Computed values

Crystal	Space group	System	Theory	Remark	Result
monoclinic Sr-La-Pt compound Sr3LaPt8	Cm	neutral lanthanum antisite on the strontium site (next to 1 La, 12 Pt and 3 Sr), 36-atom supercell	r²SCAN	-	mean outward displacement of first-shell atoms from the defect site -0.007 angstrom; maximum displacement of a host atom from its unrelaxed position 0.053 angstrom
LaInO3	Imma	-	PBEsol	-	E_f -2.57 eV/atom
TiCr2	Fd-3m	Mn substituting for Cr, 1 in 16	PBEsol	-	mean density of states in a window of roughly ±0.4 eV centred on EF 0.662 states/eV per atom
cubic Mg-Hf-Ni-Cu compound MgHfNiCu (110) surface	F-43m	thickness t = 6.6 Å	PBEsol	-	surface energy 1.67 J m-2
monoclinic W-Mo-Ir-Cu compound W5MoIr5Cu	Pm	neutral iridium antisite on the tungsten site (site 3 of 5), 24-site supercell, all Δμ = 0 relative to the elemental phases	vdW-DF-C09	doubtful: it includes the strain energy of another functional's geometry	defect formation enthalpy ΔHf -0.11 eV
triclinic Ba-Ca-Al-Pb compound Ba2Ca4AlPb	P-1	-	r2SCAN+rVV10	doubtful: it includes the strain energy of another functional's geometry	E_f -0.32 eV/atom
Cd4HgSeTe4	Imm2	-	HSEsol	-	calculated lowest direct band-gap energy E_dir 0.900 eV
KCd2F5	Immm	(100) surface, 8.7 Å film	HSE06	-	average nearest-neighbour interatomic distance 2.242 angstrom; separation of the film's two opposite outermost atomic planes 8.205 angstrom; shortest interatomic distance 2.131 angstrom
Y-Au compound YAu	-	thin (100)-oriented layer, ≈11 Å thick, Au → Ag substitution at the outermost Au sites	PBEsol	-	average nearest-neighbour interatomic distance 2.916 angstrom; thickness between the outermost atoms 9.464 angstrom; dNN between a substituted site and the rest of the film 3.036 angstrom
delafossite silver aluminium oxide	R-3m	substitutional ruthenium on the silver site, substitution level 1/7	HSE06	doubtful: differences from other cells or methods may come from unequal k-meshes, smearings or other settings	maximum atom-resolved spin moment 1.782 Bohr magnetons
orthorhombic calcium copper gallium germanide CaCu2GaGe	Imm2	-	TM	doubtful: it includes the strain energy of another functional's geometry	E_f -0.31 eV/atom
cubic Sr2ZrGeO6	Fm-3m	substitutional bismuth on the germanium site, substitution level 1/4	r²SCAN	-	lattice parameter along the a axis 8.082 angstrom; volumetric strain based on volume per atom 6.047 %
orthorhombic gold tin indium selenide AuSnInSe3 (110) surface	Cmcm	thickness t = 11.5 Å	LDA	-	electron affinity (EA) 4.93 eV
Ca9In3O2	P-3m1	Sn substituting for In (site 2 of 2), 1 in 6	PBEsol	-	mean density of states in a window of roughly ±0.4 eV centred on EF 0.638 states/eV per atom
monoclinic scandium gallium nitride Sc5GaN6	C2/m	-	HSEsol	-	calculated lowest direct band-gap energy E_dir 2.369 eV
YCu2O4	I41/a	-	MGGAC	-	mean density of states in a window of roughly ±0.4 eV centred on EF 0.216 states/eV per atom; spin polarisation near the Fermi level 98.55 %; maximum atom-resolved spin moment 0.370 Bohr magnetons